{"compound": "amorphous indium gallium zinc oxide with an atomic ratio of In:Ga:Zn = 10:1:1", "system": "O atom (bonded to 4 In; 3.38 Å from the defect) at interstitial H (charge +1; as a hydroxyl; nearest metals In at 2.4 Å, In at 2.6 Å, In at 2.7 Å, In at 2.8 Å and In at 3.1 Å)", "method": "LAK on r2SCAN geometries", "remark": "such values missed their lab check; a learned potential made the glass", "quadrupole coupling C_Q of ¹⁷O [MHz]": -1.56}
{"compound": "amorphous Ga2O3 (a-Ga2O3)", "system": "O atom (bonded to 3 Ga; 3.03 Å from the defect) at interstitial H (charge -1; as H on metal; nearest metals Ga at 1.6 Å, Ga at 1.8 Å, Ga at 3.3 Å, Ga at 3.3 Å and Ga at 3.4 Å)", "method": "r2SCAN meta-GGA", "remark": "such values missed their lab check; a learned potential made the glass; usually not the lowest form at this charge", "quadrupole coupling C_Q of ¹⁷O [MHz]": 4.66, "field-gradient asymmetry η": 0.40}
{"compound": "a-GaZnO (Ga:Zn = 5:1)", "system": "O atom (bonded to 3 Ga at 1.80 to 1.91 Å), pristine structure from quench run 7", "method": "HSE06 on r2SCAN geometries", "remark": "such values missed their lab check; a learned potential made the glass", "quadrupole coupling C_Q of ¹⁷O [MHz]": 4.97}
{"compound": "amorphous In-Ga-Zn oxide (In:Ga:Zn = 3:1:1)", "system": "O atom (bonded to 3 In and 1 Zn; 3.02 Å from the defect) at an O vacancy holding one H (charge +1; as H on metal; the missing O was bonded to 2 In and 1 Ga; nearest metals Ga at 1.8 Å, In at 2.1 Å, In at 2.6 Å, In at 3.2 Å and In at 3.7 Å)", "method": "HSE06 on r2SCAN geometries", "remark": "such values missed their lab check; a learned potential made the glass", "quadrupole coupling C_Q of ¹⁷O [MHz]": -4.08}
{"compound": "amorphous Ga-Zn oxide (Ga:Zn = 2:1)", "system": "O atom (of a hydroxyl; neighbours Zn at 2.02 Å (which has 4 O), Zn at 2.11 Å (5 O), Ga at 2.23 Å (4 O); H at 0.967 Å; 0.97 Å from the defect) at interstitial H (charge -1; as a hydroxyl; nearest metals Ga at 2.5 Å, Zn at 2.5 Å, Zn at 2.5 Å, Ga at 3.0 Å and Ga at 3.0 Å)", "method": "HSE06 on r2SCAN geometries", "remark": "such values missed their lab check; a learned potential made the glass; metals trap two of the electrons; includes a lasting rearrangement of the glass", "quadrupole coupling C_Q of ¹⁷O [MHz]": -6.97, "field-gradient asymmetry η": 0.57}
{"compound": "a-InZnO (In:Zn = 2:1)", "system": "O atom (bonded to 3 In and 1 Zn; 3.06 Å from the defect) at interstitial H (charge -1; as H on metal; nearest metals In at 1.9 Å, In at 2.0 Å, In at 2.2 Å, In at 3.0 Å and Zn at 3.3 Å)", "method": "LAK on r2SCAN geometries", "remark": "such values missed their lab check; a learned potential made the glass; usually not the lowest form at this charge; includes a lasting rearrangement of the glass; the sign means little, as η is near 1", "quadrupole coupling C_Q of ¹⁷O [MHz]": -2.87}
{"compound": "amorphous In-Ga-Zn oxide (In:Ga:Zn = 1:4:1)", "system": "O atom (bonded to 1 Ga and 2 Zn at 1.84 to 1.91 Å), defect-free, quenched sample 8", "method": "HSE06 on r2SCAN geometries", "remark": "such values missed their lab check; a learned potential made the glass", "quadrupole coupling C_Q of ¹⁷O [MHz]": 4.54}
{"compound": "amorphous indium gallium zinc oxide with an atomic ratio of In:Ga:Zn = 1:2:1", "system": "O atom (bonded to 1 In, 1 Ga and 1 Zn; 2.78 Å from the defect) at an O vacancy with one H 2.3 Å away (charge -1; as H on metal; the missing O was bonded to 1 In, 2 Ga and 1 Zn; the metals nearest to the vacant site are Ga at 1.6 Å, In at 1.7 Å, Ga at 2.5 Å, Zn at 2.6 Å and In at 3.7 Å)", "method": "r2SCAN meta-GGA", "remark": "such values missed their lab check; a learned potential made the glass; metals trap two of the electrons, and in HSE06 such forms are almost never as stable as charge +1", "quadrupole coupling C_Q of ¹⁷O [MHz]": 4.16, "field-gradient asymmetry η": 0.48}
{"compound": "amorphous In-Ga oxide (In:Ga = 1:2)", "system": "O atom (bonded to 3 In; 2.79 Å from the defect) at interstitial H (charge +1; as a hydroxyl; nearest metals In at 2.5 Å, In at 2.5 Å, In at 2.7 Å, Ga at 2.7 Å and Ga at 2.7 Å)", "method": "LAK on r2SCAN geometries", "remark": "such values missed their lab check; a learned potential made the glass", "quadrupole coupling C_Q of ¹⁷O [MHz]": 4.90}
{"compound": "a-InGaO (In:Ga = 2:1)", "system": "O atom (bonded to 4 In at 2.14 to 2.29 Å), pristine structure from quench run 6", "method": "r2SCAN meta-GGA", "remark": "such values missed their lab check; a learned potential made the glass", "quadrupole coupling C_Q of ¹⁷O [MHz]": -3.12, "field-gradient asymmetry η": 0.48}
{"compound": "amorphous In2O3 (a-In2O3)", "system": "O atom (bonded to 3 In; 3.75 Å from the defect) at an O vacancy holding one H (charge +1; as H on metal; the missing O was bonded to 4 In; nearest metals In at 2.0 Å, In at 2.3 Å, In at 2.4 Å, In at 2.8 Å and In at 4.0 Å)", "method": "LAK on r2SCAN geometries", "remark": "such values missed their lab check; a learned potential made the glass", "quadrupole coupling C_Q of ¹⁷O [MHz]": 5.25}
{"compound": "a-GaZnO (Ga:Zn = 1:2)", "system": "O atom (bonded to 3 Ga; 2.93 Å from the defect) at an O vacancy holding one H (charge +1; as H on metal; the missing O was bonded to 2 Ga and 1 Zn; nearest metals Zn at 1.9 Å, Ga at 2.0 Å, Ga at 2.4 Å, Zn at 3.2 Å and Ga at 3.3 Å)", "method": "HSE06 on r2SCAN geometries", "remark": "such values missed their lab check; a learned potential made the glass", "quadrupole coupling C_Q of ¹⁷O [MHz]": 5.01}
{"compound": "a-InZnO (In:Zn = 1:5)", "system": "O atom (bonded to 1 In and 3 Zn at 1.88 to 2.15 Å), pristine structure from quench run 4", "method": "HSE06 on r2SCAN geometries", "remark": "such values missed their lab check; a learned potential made the glass; the sign means little, as η is near 1", "quadrupole coupling C_Q of ¹⁷O [MHz]": 2.05}
{"compound": "amorphous indium gallium zinc oxide with an atomic ratio of In:Ga:Zn = 2:1:2", "system": "O atom (bonded to 2 In and 1 Ga; to 2 In, 1 Ga and 1 Zn without the defect; 2.79 Å from the defect) at an O vacancy holding one H (charge -1; as H on metal; the missing O was bonded to 3 In and 1 Ga; nearest metals Ga at 1.8 Å, In at 2.2 Å, In at 2.4 Å, In at 2.5 Å and Ga at 3.4 Å)", "method": "HSE06 on r2SCAN geometries", "remark": "such values missed their lab check; a learned potential made the glass; it may ionize in a larger cell; metals trap two of the electrons, and in HSE06 such forms are almost never as stable as charge +1", "quadrupole coupling C_Q of ¹⁷O [MHz]": 3.60}
{"compound": "amorphous indium gallium zinc oxide with an atomic ratio of In:Ga:Zn = 2:1:1", "system": "O atom (bonded to 4 In; 2.38 Å from the defect) at an O vacancy holding one H (charge +1; as H on metal; the missing O was bonded to 3 In; nearest metals In at 1.9 Å, In at 2.1 Å, In at 2.3 Å, In at 3.1 Å and Ga at 3.3 Å)", "method": "r2SCAN meta-GGA", "remark": "such values missed their lab check; a learned potential made the glass", "quadrupole coupling C_Q of ¹⁷O [MHz]": -1.48, "field-gradient asymmetry η": 0.67}
{"compound": "amorphous In-Ga-Zn oxide (In:Ga:Zn = 5:1:6)", "system": "O atom (bonded to 1 In and 3 Zn at 1.96 to 2.14 Å), defect-free, quenched sample 7", "method": "HSE06 on r2SCAN geometries", "remark": "such values missed their lab check; a learned potential made the glass", "quadrupole coupling C_Q of ¹⁷O [MHz]": 2.72}
{"compound": "amorphous In-Ga oxide (In:Ga = 3:1)", "system": "O atom (bonded to 4 In; 3.75 Å from the defect) at an O vacancy (charge +2; the missing O was bonded to 3 In; nearest metals In at 2.2 Å, In at 2.3 Å, In at 2.4 Å, Ga at 3.6 Å and Ga at 3.8 Å)", "method": "LAK on r2SCAN geometries", "remark": "such values missed their lab check; a learned potential made the glass; includes a lasting rearrangement of the glass", "quadrupole coupling C_Q of ¹⁷O [MHz]": 2.49}
{"compound": "amorphous indium gallium zinc oxide with an atomic ratio of In:Ga:Zn = 1:1:4", "system": "O atom (bonded to 1 In and 2 Zn at 1.92 to 2.05 Å), pristine structure from quench run 6", "method": "HSE06 on r2SCAN geometries", "remark": "such values missed their lab check; a learned potential made the glass; the sign means little, as η is near 1", "quadrupole coupling C_Q of ¹⁷O [MHz]": -5.03}
{"compound": "amorphous In-Ga-Zn oxide (In:Ga:Zn = 3:2:1)", "system": "O atom (bonded to 2 In and 2 Ga; to 2 In and 1 Ga without the defect; 3.28 Å from the defect) at an O vacancy holding two H (charge 0; as two H on metals; the missing O was bonded to 2 In, 1 Ga and 1 Zn; nearest metals Zn at 1.7 Å, Ga at 2.0 Å, In at 2.8 Å, In at 2.8 Å and In at 3.2 Å)", "method": "HSE06 on r2SCAN geometries", "remark": "such values missed their lab check; a learned potential made the glass; includes a lasting rearrangement of the glass", "quadrupole coupling C_Q of ¹⁷O [MHz]": -1.84}
{"compound": "amorphous indium gallium zinc oxide with an atomic ratio of In:Ga:Zn = 1:1:2", "system": "O atom (bonded to 2 In and 1 Zn; 3.68 Å from the defect) at an O vacancy (charge +2; the missing O was bonded to 2 In and 2 Zn; nearest metals Zn at 2.3 Å, In at 2.3 Å, In at 2.4 Å, Zn at 2.9 Å and Zn at 3.2 Å)", "method": "r2SCAN meta-GGA", "remark": "such values missed their lab check; a learned potential made the glass; includes a lasting rearrangement of the glass", "quadrupole coupling C_Q of ¹⁷O [MHz]": 4.03, "field-gradient asymmetry η": 0.60}
{"compound": "amorphous indium gallium zinc oxide with an atomic ratio of In:Ga:Zn = 2:3:1", "system": "O atom (bonded to 1 In, 2 Ga and 1 Zn; 3.65 Å from the defect) at interstitial H (charge -1; as H on metal; nearest metals In at 1.9 Å, In at 2.0 Å, Ga at 2.7 Å, In at 3.1 Å and Zn at 3.2 Å)", "method": "LAK on r2SCAN geometries", "remark": "such values missed their lab check; a learned potential made the glass; usually not the lowest form at this charge; includes a lasting rearrangement of the glass", "quadrupole coupling C_Q of ¹⁷O [MHz]": -2.77}
{"compound": "a-InZnO (In:Zn = 5:1)", "system": "O atom (bonded to 2 In and 2 Zn; to 1 In and 2 Zn without the defect; 2.65 Å from the defect) at interstitial H (charge -1; as H on metal; nearest metals Zn at 1.7 Å, In at 1.9 Å, In at 2.3 Å, In at 3.1 Å and In at 3.4 Å)", "method": "r2SCAN meta-GGA", "remark": "such values missed their lab check; a learned potential made the glass; usually not the lowest form at this charge", "quadrupole coupling C_Q of ¹⁷O [MHz]": 3.79, "field-gradient asymmetry η": 0.40}
{"compound": "a-InGaO (In:Ga = 1:5)", "system": "O atom (bonded to 3 Ga; 3.56 Å from the defect) at an O vacancy holding two H (charge +2; as one H on metal and a hydroxyl; the missing O was bonded to 3 Ga; nearest metals Ga at 1.9 Å, Ga at 1.9 Å, Ga at 3.1 Å, Ga at 3.8 Å and Ga at 3.9 Å)", "method": "HSE06 on r2SCAN geometries", "remark": "such values missed their lab check; a learned potential made the glass", "quadrupole coupling C_Q of ¹⁷O [MHz]": 6.46}
{"compound": "amorphous In-Zn oxide (In:Zn = 1:1)", "system": "O atom (neighbours Zn at 1.91 Å (which has 4 O), In at 2.12 Å (5 O), In at 2.13 Å (6 O), In at 2.52 Å (4 O); 3.52 Å from the defect) at an O vacancy holding one H (charge -1; as H on metal; the missing O was bonded to 3 In; nearest metals In at 2.1 Å, In at 2.2 Å, In at 2.3 Å, Zn at 3.1 Å and Zn at 3.2 Å)", "method": "r2SCAN meta-GGA", "remark": "such values missed their lab check; a learned potential made the glass; it may ionize in a larger cell; metals trap two of the electrons, and in HSE06 such forms are almost never as stable as charge +1", "quadrupole coupling C_Q of ¹⁷O [MHz]": -2.68, "field-gradient asymmetry η": 0.65}